First-principles data

[hybrid DFT (HSE06)] C on Si's site near the interface of nitrided SiO2 on the polar faces of 4H-SiC, 3.2 Å into 4H-SiC from interface 1, Si face (0001) of 4H-SiC against nitrided SiO2 (remark: one site in one model; shallow levels aren't counted): stable charge state at the VBM of 4H-SiC = 1 e, stable charge q for a Fermi energy at the 4H-SiC conduction-band edge = -1 e